DFT results

Q: What does DFT-PBEsol give for CdMgGe in #216?
A: The aggregate compressional wave velocity V_P is 3.967 km s⁻¹, the speed of sound (shear waves, polycrystal) is 2.044 km s⁻¹ and the θ_D from elastic constants is 244.2 K.

Task: estimate the DFT-PBEsol result for Nb10Mo in C2/m (at 4 GPa).
Answer: atomic volume 16.9 Å³/atom

Q: What does MACE-MPA-0 (machine-learned potential) give for Co4SrBaO8 in #147 (-3% uniaxial strain along [0001])?
A: The atomic volume is 14.6 Å³/atom.

Task: estimate the DFT-PBEsol result for CrHf2Pd in Fm-3m.
Answer: frequency of the lowest Γ-point optical mode (negative values denote imaginary frequencies) 147.8 1/cm